{"formula": "rhombohedral ordered Cd0.5Zn0.5O", "sg": "R3m, rhombohedral", "case": "(11-20) slab, slab thickness = 5.1 Å", "xc": "PBEsol+D3", "electron affinity (EA) [eV]": 4.27}
{"formula": "trigonal AlB2P3", "sg": "P3m1, trigonal", "case": "(11-20) slab, slab thickness = 8.5 Å", "xc": "RPBE", "electron affinity (EA) [eV]": 4.46}
{"formula": "tetragonal potassium cadmium antimonide (KCdSb)", "sg": "P4/nmm, tetragonal", "case": "(100) slab, slab thickness = 19.2 Å", "xc": "HSE06", "electron affinity (EA) [eV]": 2.66}
{"formula": "rhombohedral ordered AlP0.5As0.5", "sg": "R3m, rhombohedral", "case": "(11-20) slab, slab thickness = 13.8 Å", "xc": "LDA", "electron affinity (EA) [eV]": 4.70}
{"formula": "alpha-cristobalite SiO2", "sg": "P41212", "case": "(100) surface, 10.2 Å film", "xc": "PBE0@PBE", "electron affinity (EA) [eV]": 3.95, "experimental value": "SiO2 (phase not stated): electron affinity = 0.9 eV"}
{"formula": "orthorhombic Cs2NF", "sg": "Imm2, orthorhombic", "case": "(100) slab, slab thickness = 7.4 Å", "xc": "GGA-PBE", "electron affinity (EA) [eV]": 3.33}
{"formula": "GeSc2Se2Te2", "sg": "Imm2", "case": "(100) surface, 8.4 Å film", "xc": "GGA-PBE", "electron affinity (EA) [eV]": 4.12}
{"formula": "β-Y2Si2O7", "case": "(110) slab, slab thickness = 5.4 Å", "xc": "r2SCAN+rVV10", "electron affinity (EA) [eV]": 2.07}
{"formula": "4H-SiC", "sg": "P6_3mc, hexagonal", "case": "(10-10) slab, H-terminated 8.1 Å slab", "xc": "AM05", "electron affinity (EA) [eV]": 2.27}
{"formula": "orthorhombic rubidium thallium telluride (RbTlTe)", "sg": "Pnma, orthorhombic", "case": "(010) slab, slab thickness = 7.7 Å", "xc": "BLYP+D3(BJ)", "electron affinity (EA) [eV]": 2.22}
{"formula": "Na2S", "sg": "Pnma", "case": "(010) surface, 10.8 Å film", "xc": "HSE06", "electron affinity (EA) [eV]": 2.04}
{"formula": "gallium antimonide (GaSb)", "case": "slab cut parallel to the (110) plane, ~13 Å thick", "xc": "rSCAN", "electron affinity (EA) [eV]": 4.15}